a-SiO₂ with a surface OH coverage of 4.1 per nm², bis(ethylcyclopentadienyl)ruthenium adsorbed on a full inhibitor layer of benzotriazole (bound by benzotriazole + OH* → C6H4N3* + H2O; 2.1 per nm²), less one molecule per cell,, 1.45 nm² supercell, gas pressure 10 Pa by transition-state theory on ωB97M-V//r2SCAN+rVV10 (remark: not checked against measurements; a better pose may have been missed; one patch of a glass that a learned potential made; the reference layer relaxed to a lower form; the slab has a lower form; with estimated vibrations) => log10 of the equilibrium fractional coverage by the intact molecule at 250 °C, ignoring reactions -5.5
a-HfO₂ with a surface OH coverage of 6.7 per nm², (cyclopentadienyl)tris(dimethylamido)hafnium adsorbed on a full inhibitor layer of ethanol (bound by EtOH + OH* → C2H5O* + H2O; 5.9 per nm²), 1.19 nm² supercell, gas pressure 10 Pa by transition-state theory on optB88-vdW//r2SCAN+rVV10 (remark: not checked against measurements; one patch of a glass that a learned potential made; with estimated vibrations) => log10 of the equilibrium fractional coverage by the intact molecule at 250 °C, ignoring reactions -5.9
clean W(110), SiH2I2 adsorbed on a full inhibitor layer of butanethiol (bound by BuSH → C4H9* + S* + ½ H2; 2.7 per nm²), 1.48 nm² supercell, gas pressure 10 Pa by transition-state theory on optB88-vdW//r2SCAN+rVV10 (remark: not checked against measurements; with estimated vibrations) => log10 of the equilibrium fractional coverage by the intact molecule at 400 °C, ignoring reactions -8.5
a-TiO₂ with a surface OH coverage of 4.1 per nm², methoxo(methyl)bis(methylcyclopentadienyl)hafnium adsorbed, 1.46 nm² supercell, gas pressure 10 Pa by transition-state theory on r2SCAN+rVV10 (remark: not checked against measurements; one patch of a glass that a learned potential made) => log10 of the equilibrium fractional coverage by the intact molecule at 250 °C, ignoring reactions -3.5